First-principles data

Within LDA on PBEsol geometries, vacancies created by randomly removing Ni atoms in AlNi3 in Pm-3m, cubic (12.0 per 100 lattice sites, or 16% of the Ni sites, begun with parallel moments) (remark: any ferromagnetism of this host is weak, and may not be real; a cell changed shape, which a film might not allow) is found to have a mean absolute local magnetic moment of 0.00 μ_B and a maximum magnitude of the on-site magnetic moment of 0.03 μ_B.

Site-exchange disorder in SiTi in Pnma, orthorhombic (long-range order parameter 0.90, where 1 is ordered and 0 random, begun with parallel moments) was studied in GGA-PBEsol (remark: relaxed without spin), where its mean absolute local magnetic moment equals 0.00 μ_B and its maximum magnitude of the on-site magnetic moment equals 0.02 μ_B.

Within LDA on PBEsol geometries, tantalum atoms randomly occupying aluminum lattice sites in AlNi in Pm-3m, cubic (11.8 per 100 lattice sites, or 24% of the Al sites, begun with parallel moments) is found to have a mean absolute local magnetic moment of 0.00 μ_B and a maximum magnitude of the on-site magnetic moment of 0.00 μ_B.